Computed values

Q: What does a mean-field microkinetic model on rev-vdW-DF2 (worse than guessing on published processes) give for the Ir(C2H4)2Cp/HCOOH thermal ALD process for Ir on Ir(100) (doses: 10 Pa for 2 s then 100 Pa for 10 s, with 5 s purges) (remark: this model missed its lab check; the model has no sink for the precursor's carbon, so any that stays limits growth; no growth of Ir, with solid C favoured; that may be false, as this functional puts deposition too far uphill)?
A: The net Ir growth per cycle (100 °C) is 0.00 atoms/nm² and the net Ir growth per cycle (200 °C) is 0.00 atoms/nm².